Simulation summary

| Compound | Space group | Functional | Nearest neighbours (Bi–Bi) [Å] | Nearest neighbours (Cs–Bi) [Å] |
|---|---|---|---|---|
| Bi3 Cs2 | Fmmm | r²SCAN+rVV10 | 2.97 | 4.01 |